In experiments on the interface of GaN with SiC, the valence band offset is 0.48 eV (in size, (0001) face, type II, capacitance-voltage). In experiments on the interface of SiC with GaN, the conduction band offset is 0.62 eV (in size, on 6H-SiC, type-II). Calculations on a SiC(111)A [F-43m]/cubic GaN(111)B heterostructure, coincidence cell 4 with r2SCAN+rVV10 with HSE06 band edges (remark: not checked against measurements) yield a valence band offset Ev(SiC) − Ev(GaN) of 1.17 eV and a conduction band offset Ec(SiC) − Ec(GaN) of 0.39 eV.

Calculations on the Hf2S(10-10)/PtS(100) interface with r2SCAN+rVV10 yield a d_min (film–substrate) of 2.54 Å and an interface dipole of -1.77 eV.

Calculations on an InAs(110)/TiO2(110) [P42/mnm] heterostructure with r2SCAN+rVV10 with HSE06 band edges yield a valence band offset Ev(InAs) − Ev(TiO2) of 1.92 eV and a conduction band offset Ec(InAs) − Ec(TiO2) of -1.16 eV.

Calculations on Sc on a Ga2AsP(001) substrate with r2SCAN with HSE06 band edges (remark: this method failed a lab check: a barrier's change between two contacts on one III–V crystal; this method failed a lab check: a barrier's change between two nitrides or other such compounds on Si or Ge) yield an n-type Schottky barrier height of 0.49 eV and a p-type Schottky barrier height of 1.31 eV.

With r2SCAN+rVV10 with HSE06 band edges, we obtain for an AlP(110)/AlAs(110) heterostructure a valence band offset Ev(AlP) − Ev(AlAs) of -0.74 eV.

Calculations on the ferroelectric orthorhombic HfO2(100)/HfN(100) interface with r2SCAN+rVV10 (remark: an idealized interface; this method failed its lab check) yield an inverse areal capacitance of the interface with ions held fixed of -1.3 m²/F and a clamped-ion EOT penalty of -0.5 Å.

Calculations on In0.1875Ga0.8125As0.9375P0.0625/Al0.6875Ga0.3125As0.6875P0.3125, strained to GaAs (001) with HSE06 + spin-orbit coupling yield a conduction band offset Ec(Al0.6875Ga0.3125As0.6875P0.3125) − Ec(In0.1875Ga0.8125As0.9375P0.0625) of 0.265 eV, a valence band offset Ev(In0.1875Ga0.8125As0.9375P0.0625) − Ev(Al0.6875Ga0.3125As0.6875P0.3125) of 0.526 eV, a theoretical energy gap of In0.1875Ga0.8125As0.9375P0.0625 of 1.110 eV and a theoretical energy gap of Al0.6875Ga0.3125As0.6875P0.3125 of 1.901 eV.

Calculations on the Hf(0001)/Mg2V2O7(001) interface with r2SCAN+rVV10 yield a d_min (film–substrate) of 2.06 Å and an interface dipole of 0.29 eV.

With r2SCAN+rVV10 with HSE06 band edges, we obtain for Pnma SnS(100) on P-3m1 MgI2(0001) a valence band offset Ev(SnS) − Ev(MgI2) of 2.05 eV and a conduction band offset Ec(SnS) − Ec(MgI2) of -0.86 eV.

Calculations on the Zr3Te(110)/AlAs(110) contact with r2SCAN+rVV10 with HSE06 band edges (remark: this method failed a lab check: a barrier's change between two metals on one substrate) yield an n-type Schottky barrier height of 0.41 eV and a p-type Schottky barrier height of 1.57 eV.

With r2SCAN+rVV10, we obtain for Fm-3m NiSi2(111) on P-4m2 AlGaAs2(112) [zincblende (110)] (remark: this method failed a lab check: work of separation) a W_sep of 1.26 J/m2.

With r2SCAN+rVV10, we obtain for the CoSn(10-10)/KCuO2(110) interface (remark: this method failed a lab check: work of separation) a W_sep of 0.60 J/m2.